Simulation summary

Crystal & System & Theory & Remark & Result \\
\hline
(V_N + 2H) defect near the interface of Si₃N₄ on the polar surfaces of Al₀.₂₅Ga₀.₇₅N & 1.4 Å into the Al0.25Ga0.75N from interface 1, the metal face, (0001), of Al0.25Ga0.75N against Si3N4 & DFT (r2SCAN) & one site in one model; a metastable level in HSE06; its depth differs with its charge; the same calculation in HSE06 missed its lab check & (0/-1) charge transition level above the VBM of Al₀.₂₅Ga₀.₇₅N 2.75 eV \\
interstitial O near the interface of SiO2 on the polar faces of Al0.25Ga0.75N & 5.1 Å into the Al0.25Ga0.75N from interface 2, the N face, (000-1), of Al0.25Ga0.75N against SiO2, bonded to 2 Al + 2 Ga at charge +2, bonded to 3 Al at charge -2 & TASK & one site in one model; not converged with the cell's size; the same calculation in HSE06 missed its lab check & (0/-2) charge transition level above the VBM of Al₀.₂₅Ga₀.₇₅N 2.17 eV \\
Si on Ga's site with added H near the interface of Al2O3 on Al0.25Ga0.75N(0001) & 3.4 Å into the Al0.25Ga0.75N from interface 1, the Ga face, (0001), of Al0.25Ga0.75N against Al2O3 & TASK & one site in one model; the passivant doesn't stay bonded at the defect; the same calculation in HSE06 missed its lab check & (+2/0) charge transition level above the VBM of Al₀.₂₅Ga₀.₇₅N 2.15 eV \\